BaMg(SeO$_4$)$_2$ [R-3, #148], electrons by HSE06 with spin–orbit coupling -> Seebeck coefficient at 900 K (doping 1e+18 per cm³) -554 μV/K, Seebeck coefficient at 900 K (doping 1e+19 per cm³) -357 μV/K, Seebeck coefficient at 900 K (doping 1e+20 per cm³) -172 μV/K